Simulation summary

- Sc4Co3Au [P4/mmm]: DFT-r2SCAN modulus of rigidity 60.3 GPa, Young's modulus E 152 GPa, Poisson coefficient 0.26, crystallographic density Dx 6.88 g/cm^3, modulus of hydrostatic compression 104 GPa, universal elastic anisotropy index 0.02